We ran r²SCAN molecular dynamics on a struck Te lattice atom in Sb₂Te₃ (tetradymite-type (R-3m), 3-fold Sb coordination of the PKA, 140 atoms, 0 K, r2SCAN+rVV10 lattice constants, PKA direction [0.09 0.91 -1 0.08] in four-index hexagonal notation, 16° from the nearest PKA→neighbour bond vector, passing 0.8 Å from the Sb atom 2.9 Å along its path) (remark: not checked against measurements) and found that its stored defect energy after relaxation (17.2 eV PKA) is 1.11 eV.
We ran PBEsol on r²SCAN geometries on a struck O lattice atom in ZnGaInO₄ (layered, Ga/Zn-ordered structure, axes b < a < c, bonded to 2 Ga and 2 Zn, 182-atom cell at 0 K, kicked about 3° off the line of one of its bonds, towards that neighbour, 3° from pointing at a bonded neighbour, 82° from the c axis, on a line that passes 0.1 Å from the Ga atom 1.9 Å ahead, one trajectory after a recoil of 35.7 eV) (remark: not checked against measurements) and found that its E_stored (relaxed defect configuration) is 5.44 eV.